Calculated properties

Q: What does transition-state theory on HSE06-D3(BJ)//r2SCAN+rVV10 give for the reaction O-[C4H12NSi]* + Hf(NMe2)4 → O-Hf(NMe2)3* + [C4H12NSi]NMe2 (Hf(NMe2)4 = tetrakis(dimethylamido)hafnium) at a full inhibitor layer of bis(dimethylamino)dimethylsilane (bound by SiMe2(NMe2)2 + H* → SiC4H12N* + C2H7N; 2.1 per nm²), less one molecule per cell, on a-SiO2 slab with 4.1 surface OH per nm² (1.45 nm² cell, gas at 10 Pa) (remark: not checked against measurements; one patch of a glass that a learned potential made; the reference layer relaxed to a lower form; the slab has a lower form; with estimated vibrations)?
A: The log10(k/s⁻¹) from the adsorbed state at 250 °C is -7.3.

Task: estimate the transition-state theory on ωB97M-V//r2SCAN+rVV10 result for the reaction N-H* + Ru(tmm)(CO)3 → N-Ru(CO)3(tmm·H)* (Ru(tmm)(CO)3 = tricarbonyl(trimethylenemethane)ruthenium) at a full inhibitor layer of HCOOH (bound by HCOOH + NH2* → CHO2* + NH3; 4.3 per nm²), less one molecule per cell, on NH2/NH-terminated amorphous Si3N4 (4.3 NH2/nm², 4.3 NH/nm²) (1.16 nm² cell, gas at 10 Pa) (remark: not checked against measurements; from a constrained structure, not a true saddle; its edge-sharing tetrahedra may be unusually reactive; one patch of a glass that a learned potential made; the slab has a lower form; the true top may be higher; with estimated vibrations).
Answer: log10(k/s⁻¹) from the adsorbed state at 250 °C -1.4

Task: estimate the transition-state theory on HSE06-D3(BJ)//r2SCAN+rVV10 result for the reaction O-[C3H9Si]* + MoOCl4 → O-MoCl4(O[C3H9Si])* at a full inhibitor layer of (dimethylamino)trimethylsilane (bound by SiMe3(NMe2) + H* → SiC3H9* + C2H7N; 2.7 per nm²) on a-Al2O3 slab with 7.2 surface OH per nm² (1.11 nm² cell, gas at 10 Pa) (remark: not checked against measurements; an unconfirmed saddle; one patch of a glass that a learned potential made; the slab has a lower form; with estimated vibrations).
Answer: log10(k/s⁻¹) from the adsorbed state at 400 °C -2.0

Q: What does transition-state theory on rev-vdW-DF2//r2SCAN+rVV10 give for the reaction MoOF4 → MoF4* + O* on clean TiN(100) surface (1.16 nm² cell, gas at 10 Pa) (remark: this method missed its lab check on sticking probabilities; with estimated vibrations)?
A: The log10(k/s⁻¹) from the adsorbed state at 250 °C is -6.9.

Task: estimate the transition-state theory on ωB97M-V//r2SCAN+rVV10 result for the reaction Si-H* + Hf(MeCp)2Me2 → Si-Me* + HfH(MeCp)2Me (Hf(MeCp)2Me2 = dimethylbis(methylcyclopentadienyl)hafnium) on Si(100)-(2×1), with one H on each dimer atom (1.18 nm² cell, gas at 10 Pa) (remark: r2SCAN+rVV10 missed its lab check on sticking probabilities; crowded by its periodic images; with estimated vibrations).
Answer: log10(k/s⁻¹) from the adsorbed state at 250 °C -1.0

Task: estimate the transition-state theory on ωB97M-V//r2SCAN+rVV10 result for the reaction [C4H12NSi]* + Ru(tmm)(CO)3 → [C4H12NSi]Ru(tmm)(CO)2* + CO (Ru(tmm)(CO)3 = tricarbonyl(trimethylenemethane)ruthenium) at a full inhibitor layer of bis(dimethylamino)dimethylsilane (bound by SiMe2(NMe2)2 + H* → SiC4H12N* + C2H7N; 1.7 per nm²) on a-HfO2 slab with 6.7 surface OH per nm² (1.19 nm² cell, gas at 10 Pa) (remark: not checked against measurements; an unconfirmed saddle; one patch of a glass that a learned potential made; with estimated vibrations).
Answer: log10(k/s⁻¹) from the adsorbed state at 250 °C -4.8

Task: estimate the transition-state theory on rev-vdW-DF2//r2SCAN+rVV10 result for the reaction [C5H13O2Si]* + Ru(EtCp)2 → EtCp* + [C5H13O2Si]Ru(EtCp)* (Ru(EtCp)2 = bis(ethylcyclopentadienyl)ruthenium) at a full inhibitor layer of trimethoxy(propyl)silane (bound by Si(nPr)(OMe)3 → SiC5H13O2* + CH2O* + ½ H2; 2.0 per nm²) on bare (110) face of molybdenum (1.54 nm² cell, gas at 10 Pa) (remark: not checked against measurements; from a constrained structure, not a true saddle; with estimated vibrations).
Answer: log10(k/s⁻¹) from the adsorbed state at 250 °C -24.3

Q: What does transition-state theory on rev-vdW-DF2//r2SCAN+rVV10 give for the reaction [C5H4N]* + Hf(OtBu)4 → OtBu* + [C5H4N]Hf(OtBu)3* (Hf(OtBu)4 = tetrakis(tert-butoxo)hafnium) at a full inhibitor layer of pyridine (bound by pyridine → C5H4N* + ½ H2; 4.7 per nm²) on bare W(110) (1.48 nm² cell, gas at 10 Pa) (remark: not checked against measurements; from a constrained structure, not a true saddle; with estimated vibrations)?
A: The log10(k/s⁻¹) from the adsorbed state at 250 °C is -68.7.

Task: estimate the transition-state theory on optB88-vdW//r2SCAN+rVV10 result for the reaction CF3C2H4SH → C3H4F3S* + H* (by C-H scission) on bare (111) face of copper (0.88 nm² cell, gas at 10 Pa) (remark: r2SCAN+rVV10 missed its lab check on sticking probabilities; with estimated vibrations).
Answer: log10(k/s⁻¹) from the adsorbed state at 250 °C -1.2

Task: estimate the transition-state theory on rev-vdW-DF2//r2SCAN+rVV10 result for the reaction [C5H7O2]* + Ru(chd)(CO)3 → [C5H7O2]Ru(chd)(CO)2* + CO (Ru(chd)(CO)3 = tricarbonyl(1,3-cyclohexadiene)ruthenium) at a full inhibitor layer of acetylacetone (enol) (bound by Hacac → C5H7O2* + ½ H2; 2.5 per nm²), less one molecule per cell, on bare Ru(0001) (1.57 nm² cell, gas at 10 Pa) (remark: not checked against measurements; an unconfirmed saddle; with estimated vibrations).
Answer: log10(k/s⁻¹) from the adsorbed state at 250 °C -11.7

Task: estimate the transition-state theory on HSE06-D3(BJ)//r2SCAN+rVV10 result for the reaction O-H* + MoCl5 → O-MoCl4* + HCl at a full inhibitor layer of ethanol (bound by EtOH + OH* → C2H5O* + H2O; 5.6 per nm²), less one molecule per cell, on Cu2O(100) with 5.6 bridging OH per nm² (a model of copper's native oxide) (1.43 nm² cell, gas at 10 Pa) (remark: not checked against measurements; an unconfirmed saddle; with estimated vibrations).
Answer: log10(k/s⁻¹) from the adsorbed state at 400 °C 5.5